Calculated properties

Formula; Symmetry; Case; expt.; Functional; Remark; Specific surface energy [J m-2]
Sr2Ca2Mg; I4/mmm; (110)-oriented surface, 8.8 Å slab; -; DFT-r2SCAN; -; 0.47
Ti3Ru; Cmcm; (010)-oriented surface, 13.3 Å slab; -; SevenNet-0 (machine-learned potential); -; 1.69
Ir2O2F3; C2/c; (001)-oriented surface, 13.6 Å slab; -; DFT-r2SCAN; -; 1.64
MnAl2Ge; Cmcm; (001)-oriented surface, 7.9 Å slab; -; DFT (LDA); doubtful: it includes the strain energy of another functional's geometry; 1.70
HfGe; Cmcm; (010)-oriented surface, 10.0 Å slab; -; DFT-PBEsol; -; 1.60
MgSc2Pd3; P4/mmm; (110)-oriented surface, 9.3 Å slab; -; DFT-HSE06; doubtful: it includes the strain energy of another functional's geometry; 1.24
TiNbMo4Ru2; R-3m; (10-10)-oriented surface, 6.4 Å slab; -; HSE12s; doubtful: it includes the strain energy of another functional's geometry; 2.79
Ta5Pt; C2/m; (100) surface, 14.4 Å film; -; r²SCAN+SOC; doubtful: it includes the strain energy of another functional's geometry; 3.64
Sc3Rh2Al; P4/mmm; (110) surface, 6.8 Å film; -; PET-OMAD-S (machine-learned potential); -; 1.52
WTiSiC3; P3m1; (11-20)-oriented surface, 9.5 Å slab; -; r²SCAN+SOC; doubtful: it includes the strain energy of another functional's geometry; 1.98
beta-tungsten; -; (311)-oriented surface, 4.4 Å slab; W (Im-3m): mean surface energy 2.8 J/m² (crystal-vapor); CHGNet 0.3.0 (machine-learned potential); -; 2.65
Sr8Ag; I4/mmm; (101) surface, 8.4 Å film; -; MACE-MPA-0 (machine-learned potential); -; 0.24
RbGeF2Cl; P21/m; (010) surface, 9.0 Å film; -; vdW-DF-C09; doubtful: it includes the strain energy of another functional's geometry; 0.29
InGaAl3P5; Imm2; (100) surface, 7.8 Å film; -; DFT-HSE06; -; 0.88
Ba4SSe3; R-3m; (11-20)-oriented surface, 9.2 Å slab; -; DFT-HSE06; -; 0.62
Co2Ag2Cu; C2/m; (001)-oriented surface, 11.0 Å slab; -; EAM (force field); -; 1.25